DFT results

According to ωB97X-D3(BJ), gaseous Ga(allyl)2⁻ (singlet, anion of: bis(allyl)gallium) has a shortest Ga–C bond length (central atom to ligand) of 2.163 Å, a maximum Ga–C distance (central atom to ligand) of 3.475 Å and an allyl-Ga-allyl angle of 97 degrees.
At the PBE0-D3(BJ) level, gaseous GaMe2(OMe) shows a shortest Ga–C bond distance between the central atom and a ligand of 1.943 Å, a longest Ga–C distance from central atom to ligand of 1.953 Å, a Ga-O bond distance, center to ligand of 1.790 Å, an IAO charge on the central Ga of 1.04 e and a q_Bader(Ga), central atom of 1.47 e.
At the ωB97X-D3(BJ) level, gaseous Ga(MeCp)⁺ (doublet, cation of: (methylcyclopentadienyl)gallium) shows a shortest Ga–C bond length (central atom to ligand) of 2.699 Å and a maximum Ga–C distance (central atom to ligand) of 2.731 Å.
At the PBE0-D3(BJ) level, gaseous Ga(allyl)Cl2 shows a shortest Ga–C bond distance between the central atom and a ligand of 1.953 Å, a longest Ga–C distance from central atom to ligand of 3.715 Å, a Ga-Cl bond distance, center to ligand of 2.131 Å, an IAO charge on the central Ga of 0.86 e and a q_Bader(Ga), central atom of 1.48 e.
According to ωB97X-D3(BJ), gaseous GaMe2(acac)⁺ (doublet, cation of: (acetylacetonato)dimethylgallium) has a shortest Ga–C bond length (central atom to ligand) of 1.934 Å, a maximum Ga–C distance (central atom to ligand) of 2.296 Å, a gallium–oxygen distance (centre to ligand) of 1.854 Å, a C–Ga–C valence angle of 103 °, a min ∠C-Ga-O of 98 ° and a largest carbon–gallium–oxygen bond angle of 127 °.
According to ωB97X-D3(BJ), gaseous GaCpMe (name: (cyclopentadienyl)(methyl)gallium) has a shortest Ga–C bond length (central atom to ligand) of 2.034 Å, a maximum Ga–C distance (central atom to ligand) of 2.607 Å and a C–Ga–Cp bond angle of 133 °.
At the ωB97X-D3(BJ) level, gaseous Ga(iPr)3⁺ (doublet, cation of: triisopropylgallium) shows a shortest Ga–C bond length (central atom to ligand) of 1.953 Å, a maximum Ga–C distance (central atom to ligand) of 2.276 Å, a narrowest C–Ga–C angle of 104 ° and a largest ∠C–Ga–C of 150 °.
At the ωB97X-D3(BJ) level, gaseous GaMe2(nBu)⁻ (doublet, anion of: butyldimethylgallium) (remark: the ion is at best metastable) shows a shortest Ga–C bond length (central atom to ligand) of 2.036 Å, a maximum Ga–C distance (central atom to ligand) of 2.041 Å, a narrowest C–Ga–C angle of 109 ° and a largest ∠C–Ga–C of 110 °.
According to PBE0-D3(BJ), gaseous [GaMe]2 has a shortest Ga–C bond distance between the central atom and a ligand of 1.999 Å, a longest Ga–C distance from central atom to ligand of 2.492 Å, an IAO charge on the central Ga of 0.15 e, a q_Bader(Ga), central atom of 0.41 e and an internuclear distance between the central atoms of 2.600 Å.
At the ωB97X-D3(BJ) level, gaseous Ga(allyl)⁺ (doublet, cation of: (allyl)gallium) shows a shortest Ga–C bond length (central atom to ligand) of 2.704 Å and a maximum Ga–C distance (central atom to ligand) of 2.776 Å.
According to PBE0-D3(BJ), gaseous GaMe2(CF3) has a shortest Ga–C bond distance between the central atom and a ligand of 1.945 Å, a longest Ga–C distance from central atom to ligand of 2.037 Å, an IAO charge on the central Ga of 0.89 e and a q_Bader(Ga), central atom of 1.34 e.
According to ωB97X-D3(BJ), gaseous Ga(EtCp)Me⁻ (singlet, rearranged, anion of: (ethylcyclopentadienyl)(methyl)gallium) has a minimum interatomic separation between Ga and C of 2.112 Å.
At the ωB97X-D3(BJ) level, gaseous GaMe2(OiPr)⁻ (doublet, anion of: isopropoxodimethylgallium) shows a shortest Ga–C bond length (central atom to ligand) of 2.021 Å, a maximum Ga–C distance (central atom to ligand) of 2.035 Å, a Ga-O internuclear distance of 1.897 Å, a C–Ga–C valence angle of 114 °, a min ∠C-Ga-O of 105 ° and a largest carbon–gallium–oxygen bond angle of 108 °.
According to PBE0-D3(BJ), gaseous [Ga(vinyl)3]2 has a shortest Ga–C bond distance between the central atom and a ligand of 1.948 Å, a longest Ga–C distance from central atom to ligand of 1.983 Å, an IAO charge on the central Ga of 0.76 e, a q_Bader(Ga), central atom of 1.36 e and an internuclear distance between the central atoms of 3.353 Å.
According to ωB97X-D3(BJ), gaseous GaMe2(O2CH)⁺ (doublet, cation of: (formato)dimethylgallium) has a shortest Ga–C bond length (central atom to ligand) of 1.934 Å, a maximum Ga–C distance (central atom to ligand) of 2.255 Å, a gallium–oxygen distance (centre to ligand) of 1.957 Å, a C–Ga–C valence angle of 106 °, a min ∠C-Ga-O of 101 ° and a largest carbon–gallium–oxygen bond angle of 136 °.
At the ωB97X-D3(BJ) level, gaseous GaMe2(CF3)⁻ (doublet, anion of: dimethyl(trifluoromethyl)gallium) shows a shortest Ga–C bond length (central atom to ligand) of 2.024 Å, a maximum Ga–C distance (central atom to ligand) of 2.100 Å, a narrowest C–Ga–C angle of 105 ° and a largest ∠C–Ga–C of 113 °.
According to ωB97X-D3(BJ), gaseous GaMe2Et⁺ (doublet, cation of: ethyldimethylgallium) has a shortest Ga–C bond length (central atom to ligand) of 1.924 Å, a maximum Ga–C distance (central atom to ligand) of 2.321 Å, a narrowest C–Ga–C angle of 102 ° and a largest ∠C–Ga–C of 156 °.
According to ωB97X-D3(BJ), gaseous Ga(allyl)Me2 (name: (allyl)dimethylgallium) has a shortest Ga–C bond length (central atom to ligand) of 1.968 Å, a maximum Ga–C distance (central atom to ligand) of 3.084 Å, a C–Ga–C valence angle of 123 °, a smallest C-Ga-allyl angle of 109 degrees and a largest C-Ga-allyl angle of 115 degrees.
According to ωB97X-D3(BJ), gaseous GaMe2(NCO)⁺ (doublet, cation of: (isocyanato)dimethylgallium) has a shortest Ga–C bond length (central atom to ligand) of 1.927 Å, a maximum Ga–C distance (central atom to ligand) of 2.275 Å, a Ga-N internuclear distance of 1.762 Å, a C–Ga–C valence angle of 107 °, a min ∠C-Ga-N of 104 ° and a largest carbon–gallium–nitrogen bond angle of 149 °.
According to ωB97X-D3(BJ), gaseous GaMe2(OAc)⁻ (doublet, rearranged, anion of: (acetato)dimethylgallium) (remark: the ion is at best metastable) has a minimum interatomic separation between Ga and C of 2.014 Å and a minimum interatomic separation between Ga and O of 1.960 Å.